## 4H-SiC, substitutional Ta on the Si site, 4H polytype, charge 0, spin 1/2, on the quasi-cubic site of Si, about C1 symmetry, nucleus: Si with 4 C at 1.87 to 1.90 Å, 3.21 Å from the atom with the most spin
DFT-HSE06 results
remark: not fully relaxed
net spin on the atom (in its Voronoi cell): 0.024 electrons
net s spin on the atom (in its PAW sphere): 0.007 electrons
net p spin on the atom (in its PAW sphere): 0.007 electrons
net d spin on the atom (in its PAW sphere): 0.002 electrons

## surface reaction SiI2N(CH3)2_ads → N(CH3)2_ads + SiI2_ads on Mo5Si3(110), Si termination
RPBE//rev-vdW-DF2 results
activation barrier from the adsorbed reactant: 0.30 eV

## hydroxylated monoclinic HfO2(-111), with 2.3 terminal OH and 2.3 bridging OH per nm², band of the Hf-O stretch of O bonded to Hf and Ta (mixed with the antisymmetric Hf-O stretch of O bonded to three Hf and Ta; one mode per cell) at the reacting site after the step O-H* + TaCl5 → O-TaCl4* + HCl, 1.3 nm² cell
DFT-PBEsol results
remark: not checked against measurements; the product may have lower forms; rough, from few k-points
infrared intensity (per cell, summed over both in-plane directions): 190 km/mol

## reaction Mo(CH3NCH2)(N(CH3)2)* → Mo(N(CH3)2)* + CH3NCH2* on Si-terminated Mo3Si(110) precovered with 14.8 Si per nm², slab cell with a surface area of 1.35 nm²
RPBE//rev-vdW-DF2 results
remark: the layer has a lower arrangement that the search missed; the saddle has no imaginary mode on a rigid slab
energy of the transition state less that on the clean surface, both relative to the gas: -0.22 eV

## freestanding ZrO2 membrane with (101) faces and 6 cation layers, derived from the tetragonal P42/nmc polymorph, indexed on a 3.6 × 3.6 × 5.2 Å cell, with 2 H2O taken up on each face, doped with 1 Ge for Zr per 45 Å² cell, dopants in the middle layers
r2SCAN on r2SCAN+rVV10 geometries results
remark: not checked against measurements
solution energy (taking up rutile GeO2 and giving off monoclinic ZrO2): 0.379 eV per Ge

## 4H-SiC (P63mc) at a substitutional In doping level of 3.8×10²⁰/cm³ (0.781% of C lattice sites), neutral dopant in a periodic supercell, hexagonal site with 4 Si neighbors, undoped r2SCAN lattice parameters, 3m site symmetry, without SOC
DFT-r2SCAN results
remark: not checked against measurements; another form is close in energy, and other methods may prefer it
band velocity relative to the undoped band's (corrected for the array's band folding, valence band, at the level that one hole per dopant would reach): 0.97
spectral weight kept by the unfolded band (valence band, at the level that one hole per dopant would reach): 84 %
share of the band on In (valence band, at the level that one hole per dopant would reach): 0.2 %
share of the band on the replaced atom before doping (valence band, at the level that one hole per dopant would reach): 0.6 %

## gaseous MeNHNH2, name: methylhydrazine
binary-encounter-Bethe (BEB) theory on G0W0 levels//ωB97X-D3(BJ) results
remark: this method missed its lab check
peak total electron-impact ionization cross section: 8.44 Å²

## amorphous InGaO_x (In/Ga = 2/1), In atom (bonded to 5 O; 2.62 Å from the defect) at interstitial H (charge +1; as a hydroxyl; nearest metals In at 2.6 Å, Ga at 2.6 Å, In at 2.7 Å, In at 2.8 Å and In at 3.5 Å)
DFT-r2SCAN results
remark: such values missed their lab check, which had only other elements; a learned potential made the glass
quadrupole coupling C_Q of ¹¹⁵In: 305 MHz
field-gradient asymmetry η: 0.52

## gas-phase ligand exchange via proton transfer MoF5 + CH3CH(CH3)OH → Mo(CH3CH(CH3)O)F4 + HF
ωB97M-V//ωB97X-D3(BJ) results
Eckart tunneling factor at the highest transition state (100 °C): 1
Eckart tunneling factor at the highest transition state (200 °C): 1
Eckart tunneling factor at the highest transition state (300 °C): 1
Eckart tunneling factor at the highest transition state (400 °C): 1

## hydroxyl-bearing (111) face of In2O3 (bixbyite structure) with 3.4 OH per nm² in bridging sites, band of the Hf-O stretch of OH bonded to Hf and In (mixed with the In-O stretch of OH bonded to Hf and In; one mode per cell) at the reacting site after the step O-H* + HfCl4 → O-HfCl3* + HCl, 1.8 nm² per periodic cell
DFT-PBEsol results
remark: the product may have lower forms
mean length of the stretching bonds: 2.116 Å

## amorphous In-Ga-Zn-O (In:Ga:Zn = 3:1:1), Zn atom (neighbours O at 1.94, 2.00, 2.15 and 2.17 Å; H at 1.68 Å; nearest metal In at 2.88 Å; 1.45 Å from the defect) at an O vacancy holding one H (charge +1; as H on metal; the missing O was bonded to 2 In and 2 Zn; nearest metals Zn at 1.5 Å, In at 2.2 Å, In at 2.3 Å, Zn at 2.3 Å and Zn at 3.4 Å)
DFT-r2SCAN results
remark: such values missed their lab check; a learned potential made the glass
quadrupole coupling C_Q of ⁶⁷Zn: -12.2 MHz
field-gradient asymmetry η: 0.76

## bare β-Ga2O3(010), surface Ga atom (bonded to 3 O, and to Cl of the adsorbate; level with the adsorbate-free surface's top heavy atom; one of 3 alike) beside reacted SiH2Cl2 (split into SiH2 (on O) and 2 × Cl (on Ga)), coverage 0.73 per nm²
r2SCAN on r2SCAN+rVV10 geometries results
remark: the surface is metastable, as it has a lower form; other products may be lower
Bader charge of Ga (ground state): 1.82 e
Bader charge of Ga (with the core hole, counting its charge): 2.19 e
range of the initial-state Ga 2p3/2 shifts over the like atoms (highest less lowest): 0.57 eV